First-principles data

Within r2SCAN meta-GGA, ZrFeSi (P4/nmm) is found to have a permittivity at 633 nm (ε1) of -0.13 and a permittivity at 633 nm (ε2) of 19.
Within r2SCAN meta-GGA, MnNiRh4Ga2 (P4/mmm) is found to have a permittivity at 633 nm (ε1) of 2.0 and a permittivity at 633 nm (ε2) of 25.
Ba3Rh7Si2 (R-3m) was studied in r2SCAN meta-GGA, where its permittivity at 633 nm (ε1) equals -3.3 and its permittivity at 633 nm (ε2) equals 17.
AgO (P42/mmc) was studied in r2SCAN meta-GGA, where its permittivity at 633 nm (ε1) equals 3.7 and its permittivity at 633 nm (ε2) equals 0.46.
Hf3ZrSi4 (Pm) was studied in r2SCAN meta-GGA, where its permittivity at 633 nm (ε1) equals 0.60 and its permittivity at 633 nm (ε2) equals 20.
Within r2SCAN meta-GGA, IrPdSb4 (P2_1/c) is found to have a permittivity at 633 nm (ε1) of 11 and a permittivity at 633 nm (ε2) of 30.
Ni2Rh2AsP (P4mm) was studied in r2SCAN meta-GGA, where its permittivity at 633 nm (ε1) equals 7.4 and its permittivity at 633 nm (ε2) equals 24.
Sr2Pd4Ge3Si (P-4m2) was studied in r2SCAN meta-GGA, where its permittivity at 633 nm (ε1) equals -11 and its permittivity at 633 nm (ε2) equals 10.
SrPtSb2 (Cmcm) was studied in r2SCAN+rVV10, where its permittivity at 633 nm (ε1) equals 0.48 and its permittivity at 633 nm (ε2) equals 12.
LiC6 (P6/mmm) was studied in r2SCAN meta-GGA, where its permittivity at 633 nm (ε1) equals -5.1 and its permittivity at 633 nm (ε2) equals 0.53.
Within r2SCAN meta-GGA, TiPdPtCu (I-4m2) is found to have a permittivity at 633 nm (ε1) of 7.1 and a permittivity at 633 nm (ε2) of 29.
PtCu5 (C2/m) was studied in r2SCAN meta-GGA, where its permittivity at 633 nm (ε1) equals -11 and its permittivity at 633 nm (ε2) equals 16.
Within r2SCAN meta-GGA, HfNiAs (P-6m2) is found to have a permittivity at 633 nm (ε1) of 7.4 and a permittivity at 633 nm (ε2) of 14.
Sc2Ni3Rh3 (Pmmm) was studied in r2SCAN meta-GGA, where its permittivity at 633 nm (ε1) equals 3.5 and its permittivity at 633 nm (ε2) equals 22.
Within r2SCAN meta-GGA, Y2AuZn3 (Fmmm) is found to have a permittivity at 633 nm (ε1) of -8.4 and a permittivity at 633 nm (ε2) of 11.
Within r2SCAN+rVV10, CaPdBi2 (P4/nmm) is found to have a permittivity at 633 nm (ε1) of -12 and a permittivity at 633 nm (ε2) of 8.6.